Simulation summary

According to HSE06, a (11-20)-oriented In4P3As surface (P3m1) (10.5 Å film) has an E_vac − E_VBM of 5.61 eV.